First-principles data

r²SCAN run on Ru2RhGa3 (space group P4/mmm) finished: unscreened plasma frequency = 5.92 eV, rms electron group velocity at EF = 5.48 ×10⁵ m/s, interconnect figure of merit ρλ = 9.34 ×10⁻¹⁶ Ω m², ħω_p,min = 5.09 eV, plasma frequency along the direction where it is highest = 6.30 eV, product of resistivity and electron mean free path along the most favourable axis = 8.16 ×10⁻¹⁶ Ω m²
r²SCAN run on Pt5Cu7 (space group P2) finished: unscreened plasma frequency = 4.50 eV, rms electron group velocity at EF = 5.21 ×10⁵ m/s, interconnect figure of merit ρλ = 13.9 ×10⁻¹⁶ Ω m², ħω_p,min = 3.57 eV, plasma frequency along the direction where it is highest = 5.79 eV, product of resistivity and electron mean free path along the most favourable axis = 9.06 ×10⁻¹⁶ Ω m²
r²SCAN run on Y2Rh5Sb2 (space group P4/mmm) finished: unscreened plasma frequency = 2.99 eV, rms electron group velocity at EF = 2.94 ×10⁵ m/s, interconnect figure of merit ρλ = 19.1 ×10⁻¹⁶ Ω m², ħω_p,min = 2.98 eV, plasma frequency along the direction where it is highest = 3.03 eV, product of resistivity and electron mean free path along the most favourable axis = 18.2 ×10⁻¹⁶ Ω m²
r²SCAN run on Ba4Ag3Sn (space group Pmm2) finished: unscreened plasma frequency = 2.29 eV, rms electron group velocity at EF = 3.28 ×10⁵ m/s, interconnect figure of merit ρλ = 32.8 ×10⁻¹⁶ Ω m², ħω_p,min = 1.42 eV, plasma frequency along the direction where it is highest = 2.78 eV, product of resistivity and electron mean free path along the most favourable axis = 23.2 ×10⁻¹⁶ Ω m²
r²SCAN run on Nb4SnSiC2 (space group P-6m2) finished: unscreened plasma frequency = 4.27 eV, rms electron group velocity at EF = 4.51 ×10⁵ m/s, interconnect figure of merit ρλ = 14.8 ×10⁻¹⁶ Ω m², ħω_p,min = 2.63 eV, plasma frequency along the direction where it is highest = 4.89 eV, product of resistivity and electron mean free path along the most favourable axis = 11.3 ×10⁻¹⁶ Ω m²
r²SCAN run on HfVZn4 (space group F-43m) finished: unscreened plasma frequency = 2.76 eV, rms electron group velocity at EF = 3.52 ×10⁵ m/s, interconnect figure of merit ρλ = 24.6 ×10⁻¹⁶ Ω m², current spin polarisation P = -60 %
r²SCAN run on Ti4GaAl5 (space group P4/m) finished: unscreened plasma frequency = 3.26 eV, rms electron group velocity at EF = 3.32 ×10⁵ m/s, interconnect figure of merit ρλ = 16.3 ×10⁻¹⁶ Ω m², ħω_p,min = 3.05 eV, plasma frequency along the direction where it is highest = 3.36 eV, product of resistivity and electron mean free path along the most favourable axis = 16.2 ×10⁻¹⁶ Ω m²
r²SCAN run on Tb2Ni3Si5 (space group Ibam) finished: unscreened plasma frequency = 3.25 eV, rms electron group velocity at EF = 5.09 ×10⁵ m/s, interconnect figure of merit ρλ = 25.6 ×10⁻¹⁶ Ω m², ħω_p,min = 2.57 eV, plasma frequency along the direction where it is highest = 3.60 eV, product of resistivity and electron mean free path along the most favourable axis = 20.7 ×10⁻¹⁶ Ω m²
r²SCAN run on YRh6Zn5 (space group Immm) finished: unscreened plasma frequency = 4.56 eV, rms electron group velocity at EF = 5.13 ×10⁵ m/s, interconnect figure of merit ρλ = 12.8 ×10⁻¹⁶ Ω m², ħω_p,min = 4.07 eV, plasma frequency along the direction where it is highest = 4.80 eV, product of resistivity and electron mean free path along the most favourable axis = 11.3 ×10⁻¹⁶ Ω m²
r²SCAN run on Sc4PdAu3 (space group Pmmm) finished: unscreened plasma frequency = 5.42 eV, rms electron group velocity at EF = 5.97 ×10⁵ m/s, interconnect figure of merit ρλ = 10.6 ×10⁻¹⁶ Ω m², ħω_p,min = 5.18 eV, plasma frequency along the direction where it is highest = 5.66 eV, product of resistivity and electron mean free path along the most favourable axis = 9.40 ×10⁻¹⁶ Ω m²
r²SCAN run on MgTaNi4 (space group F-43m) finished: unscreened plasma frequency = 3.18 eV, rms electron group velocity at EF = 2.23 ×10⁵ m/s, interconnect figure of merit ρλ = 12.3 ×10⁻¹⁶ Ω m²
r2SCAN+rVV10 run on AuGe2S2 (space group C2/m) finished: unscreened plasma frequency = 2.33 eV, rms electron group velocity at EF = 3.80 ×10⁵ m/s, interconnect figure of merit ρλ = 42.9 ×10⁻¹⁶ Ω m², ħω_p,min = 0.83 eV, plasma frequency along the direction where it is highest = 3.33 eV, product of resistivity and electron mean free path along the most favourable axis = 23.1 ×10⁻¹⁶ Ω m²
r²SCAN run on SrCoAl6 (space group P4/mmm) finished: unscreened plasma frequency = 4.85 eV, rms electron group velocity at EF = 6.59 ×10⁵ m/s, interconnect figure of merit ρλ = 14.3 ×10⁻¹⁶ Ω m², ħω_p,min = 3.82 eV, plasma frequency along the direction where it is highest = 5.29 eV, product of resistivity and electron mean free path along the most favourable axis = 12.1 ×10⁻¹⁶ Ω m²
r²SCAN run on EuPd2Cu3 (space group P6/mmm) finished: unscreened plasma frequency = 4.49 eV, rms electron group velocity at EF = 3.85 ×10⁵ m/s, interconnect figure of merit ρλ = 13.1 ×10⁻¹⁶ Ω m², ħω_p,min = 4.32 eV, plasma frequency along the direction where it is highest = 4.57 eV, product of resistivity and electron mean free path along the most favourable axis = 12.4 ×10⁻¹⁶ Ω m²
r²SCAN run on V4CrAl (space group C2/m) finished: unscreened plasma frequency = 1.95 eV, rms electron group velocity at EF = 1.74 ×10⁵ m/s, interconnect figure of merit ρλ = 24.4 ×10⁻¹⁶ Ω m², ħω_p,min = 1.70 eV, plasma frequency along the direction where it is highest = 2.36 eV, product of resistivity and electron mean free path along the most favourable axis = 17.6 ×10⁻¹⁶ Ω m²
r²SCAN run on La2Pt4Ga3 (space group Cmce) finished: unscreened plasma frequency = 2.82 eV, rms electron group velocity at EF = 3.39 ×10⁵ m/s, interconnect figure of merit ρλ = 23.0 ×10⁻¹⁶ Ω m², ħω_p,min = 2.45 eV, plasma frequency along the direction where it is highest = 3.15 eV, product of resistivity and electron mean free path along the most favourable axis = 18.6 ×10⁻¹⁶ Ω m²
r²SCAN run on AcAmB12 (space group P4/mmm) finished: unscreened plasma frequency = 3.35 eV, rms electron group velocity at EF = 7.08 ×10⁵ m/s, interconnect figure of merit ρλ = 32.1 ×10⁻¹⁶ Ω m², ħω_p,min = 3.02 eV, plasma frequency along the direction where it is highest = 3.51 eV, product of resistivity and electron mean free path along the most favourable axis = 29.6 ×10⁻¹⁶ Ω m²
r2SCAN+rVV10 run on La4GaSeS2 (space group P2/m) finished: unscreened plasma frequency = 2.80 eV, rms electron group velocity at EF = 4.03 ×10⁵ m/s, interconnect figure of merit ρλ = 27.2 ×10⁻¹⁶ Ω m², ħω_p,min = 2.48 eV, plasma frequency along the direction where it is highest = 3.17 eV, product of resistivity and electron mean free path along the most favourable axis = 22.2 ×10⁻¹⁶ Ω m²
r²SCAN run on SrPd4Sn4 (space group I4/m) finished: unscreened plasma frequency = 2.27 eV, rms electron group velocity at EF = 5.05 ×10⁵ m/s, interconnect figure of merit ρλ = 55.1 ×10⁻¹⁶ Ω m², ħω_p,min = 1.90 eV, plasma frequency along the direction where it is highest = 2.85 eV, product of resistivity and electron mean free path along the most favourable axis = 37.0 ×10⁻¹⁶ Ω m²
r²SCAN run on SrLaAu10 (space group Pmmm) finished: unscreened plasma frequency = 5.00 eV, rms electron group velocity at EF = 6.98 ×10⁵ m/s, interconnect figure of merit ρλ = 15.2 ×10⁻¹⁶ Ω m², ħω_p,min = 3.57 eV, plasma frequency along the direction where it is highest = 6.86 eV, product of resistivity and electron mean free path along the most favourable axis = 8.88 ×10⁻¹⁶ Ω m²
r²SCAN run on Sc2TiPd9 (space group P4/mmm) finished: unscreened plasma frequency = 3.70 eV, rms electron group velocity at EF = 3.96 ×10⁵ m/s, interconnect figure of merit ρλ = 16.7 ×10⁻¹⁶ Ω m², ħω_p,min = 3.35 eV, plasma frequency along the direction where it is highest = 3.86 eV, product of resistivity and electron mean free path along the most favourable axis = 16.0 ×10⁻¹⁶ Ω m²
r²SCAN run on Co2Rh2Pt (space group C2/m) finished: unscreened plasma frequency = 4.54 eV, rms electron group velocity at EF = 3.36 ×10⁵ m/s, interconnect figure of merit ρλ = 9.28 ×10⁻¹⁶ Ω m², ħω_p,min = 4.27 eV, plasma frequency along the direction where it is highest = 4.73 eV, product of resistivity and electron mean free path along the most favourable axis = 8.55 ×10⁻¹⁶ Ω m²
r²SCAN run on ScAgGa6 (space group Cmmm) finished: unscreened plasma frequency = 6.19 eV, rms electron group velocity at EF = 8.40 ×10⁵ m/s, interconnect figure of merit ρλ = 11.8 ×10⁻¹⁶ Ω m², ħω_p,min = 5.47 eV, plasma frequency along the direction where it is highest = 6.71 eV, product of resistivity and electron mean free path along the most favourable axis = 10.5 ×10⁻¹⁶ Ω m²
r²SCAN run on Cu2TiS4 (space group Imma) finished: unscreened plasma frequency = 1.10 eV, rms electron group velocity at EF = 2.15 ×10⁵ m/s, interconnect figure of merit ρλ = 94.1 ×10⁻¹⁶ Ω m², ħω_p,min = 0.72 eV, plasma frequency along the direction where it is highest = 1.48 eV, product of resistivity and electron mean free path along the most favourable axis = 55.9 ×10⁻¹⁶ Ω m²
r²SCAN run on Sr2Au3Zn6 (space group P-62m) finished: unscreened plasma frequency = 4.79 eV, rms electron group velocity at EF = 6.79 ×10⁵ m/s, interconnect figure of merit ρλ = 15.5 ×10⁻¹⁶ Ω m², ħω_p,min = 4.34 eV, plasma frequency along the direction where it is highest = 5.58 eV, product of resistivity and electron mean free path along the most favourable axis = 11.2 ×10⁻¹⁶ Ω m²
r²SCAN run on SrY2Zn3 (space group P4/mmm) finished: unscreened plasma frequency = 3.53 eV, rms electron group velocity at EF = 4.13 ×10⁵ m/s, interconnect figure of merit ρλ = 17.4 ×10⁻¹⁶ Ω m², ħω_p,min = 2.44 eV, plasma frequency along the direction where it is highest = 3.97 eV, product of resistivity and electron mean free path along the most favourable axis = 14.0 ×10⁻¹⁶ Ω m²
r²SCAN run on Sc3Pt2 (space group R-3) finished: unscreened plasma frequency = 1.80 eV, rms electron group velocity at EF = 1.51 ×10⁵ m/s, interconnect figure of merit ρλ = 25.7 ×10⁻¹⁶ Ω m², ħω_p,min = 1.74 eV, plasma frequency along the direction where it is highest = 1.91 eV, product of resistivity and electron mean free path along the most favourable axis = 22.6 ×10⁻¹⁶ Ω m²
r²SCAN run on Zr6TiNb (space group I4/mmm) finished: unscreened plasma frequency = 3.91 eV, rms electron group velocity at EF = 3.03 ×10⁵ m/s, interconnect figure of merit ρλ = 10.7 ×10⁻¹⁶ Ω m², ħω_p,min = 2.79 eV, plasma frequency along the direction where it is highest = 4.36 eV, product of resistivity and electron mean free path along the most favourable axis = 8.53 ×10⁻¹⁶ Ω m²
r2SCAN+rVV10 run on ordered TaTe1.5S0.5 (space group P-1) finished: unscreened plasma frequency = 1.84 eV, rms electron group velocity at EF = 3.08 ×10⁵ m/s, interconnect figure of merit ρλ = 49.5 ×10⁻¹⁶ Ω m², ħω_p,min = 1.47 eV, plasma frequency along the direction where it is highest = 2.30 eV, product of resistivity and electron mean free path along the most favourable axis = 34.5 ×10⁻¹⁶ Ω m²
r2SCAN+rVV10 run on BaIrB (space group P4/nmm) finished: unscreened plasma frequency = 1.24 eV, rms electron group velocity at EF = 2.57 ×10⁵ m/s, interconnect figure of merit ρλ = 85.1 ×10⁻¹⁶ Ω m², ħω_p,min = 1.09 eV, plasma frequency along the direction where it is highest = 1.31 eV, product of resistivity and electron mean free path along the most favourable axis = 78.6 ×10⁻¹⁶ Ω m²
r²SCAN run on TaNiRhIr (space group Pmmm) finished: unscreened plasma frequency = 4.08 eV, rms electron group velocity at EF = 4.98 ×10⁵ m/s, interconnect figure of merit ρλ = 16.1 ×10⁻¹⁶ Ω m², ħω_p,min = 3.50 eV, plasma frequency along the direction where it is highest = 4.46 eV, product of resistivity and electron mean free path along the most favourable axis = 13.9 ×10⁻¹⁶ Ω m²
r2SCAN+rVV10 run on TiTa2Te6 (space group C2/m) finished: unscreened plasma frequency = 2.86 eV, rms electron group velocity at EF = 3.77 ×10⁵ m/s, interconnect figure of merit ρλ = 24.3 ×10⁻¹⁶ Ω m², ħω_p,min = 0.97 eV, plasma frequency along the direction where it is highest = 3.58 eV, product of resistivity and electron mean free path along the most favourable axis = 16.1 ×10⁻¹⁶ Ω m²